Ge dangling bond, two Ge and one Si backbonds, near the SiO₂/Si₀.₂₅Ge₀.₇₅(001) interface with relaxed Si₀.₂₅Ge₀.₇₅, 0.5 Å into the Si0.25Ge0.75 from interface 2, total charge +1, reaction: Ge-H + H on an anion → bare Ge + H2; r²SCAN + harmonic transition-state theory (remark: one path at one site in one model; only H's modes are counted; no tunnelling; the same calculation in HSE06 missed its lab check); forward H/D kinetic isotope effect at 125 °C: 4.0; forward H/D kinetic isotope effect at 400 °C: 2.4; kinetic isotope effect on the reverse rate constant, kH/kD, at 125 °C: 2.2; kinetic isotope effect on the reverse rate constant, kH/kD, at 400 °C: 2.0